At the rev-vdW-DF2 level, the (001) surface of monoclinic Ta10Nb (C2/m) (7.1 Å film) (remark: doubtful: it includes the strain energy of another functional's geometry) shows a surface energy of 3.0 J/m2. At the GGA-PBEsol level, the (11-20) surface of AuCu2Sn3 (R-3) (7.3 Å film) shows a surface energy of 0.9 J/m2. According to HSE, the (311) surface of fcc Pd (3.5 Å film) (remark: doubtful: it includes the strain energy of another functional's geometry) has a surface energy of 1.5 J/m2. In the lab, Pd (fcc, Fm-3m) shows a mean surface energy of 2.1 J/m². According to r²SCAN, the (010) surface of orthorhombic BeHgS2 (Pmn2_1) (22.9 Å film) has a surface energy of 0.3 J/m2. At the r²SCAN level, the (10-10) surface of hexagonal YbZnSn (P6_3mc) (11.9 Å film) (remark: doubtful) shows a surface energy of 1.3 J/m2. At the N12 level, the (001) surface of orthorhombic InCdBr3 (Pnma) (15.1 Å film) (remark: doubtful: it includes the strain energy of another functional's geometry) shows a surface energy of 0.0 J/m2. At the HSE level, the (010) surface of monoclinic Ca3Pt4Si2 (C2/m) (4.2 Å film) (remark: doubtful: it includes the strain energy of another functional's geometry) shows a surface energy of 1.1 J/m2. According to r²SCAN, the (010) surface of monoclinic KCN (Cc) (4.4 Å film) (remark: doubtful: it includes the strain energy of another functional's geometry) has a surface energy of 0.2 J/m2.